- clean tungsten (110) surface, HfCl4 adsorbed on a full inhibitor layer of butanal (bound by butanal → C4H7O* + ½ H2; 4.0 per nm²), lateral cell area: 1.48 nm²: rev-vdW-DF2//r²SCAN+rVV10 (remark: not checked against measurements) molecular ΔE_ads (negative for binding) -0.34 eV
- clean ruthenium (0001) surface, tetrakis(dimethylamido)hafnium adsorbed on a full inhibitor layer of octylphosphonic acid (bound by OctPO3H2 → PC8H18O3* + ½ H2; 5.7 per nm²), lateral cell area: 1.57 nm²: rev-vdW-DF2//r²SCAN+rVV10 (remark: not checked against measurements) molecular ΔE_ads (negative for binding) -0.51 eV
- amorphous HfO₂ with 6.7 × 10¹⁴ F atoms/cm², methoxo(methyl)bis(methylcyclopentadienyl)hafnium adsorbed, lateral cell area: 1.19 nm²: rev-vdW-DF2//r²SCAN+rVV10 (remark: not checked against measurements; one patch of a glass that a learned potential made; the slab has a lower form) molecular ΔE_ads (negative for binding) -1.58 eV
- amorphous SiO2 with 4.1 OH per nm², MoCl5 adsorbed on a full inhibitor layer of (dimethylamino)dimethyl(octyl)silane (bound by SiMe2(nOct)(NMe2) + H* → SiC10H23* + C2H7N; 2.8 per nm²), 1.45 nm² cell: r²SCAN+rVV10 (remark: not checked against measurements; one patch of a glass that a learned potential made; the slab has a lower form) molecular ΔE_ads (negative for binding) -0.83 eV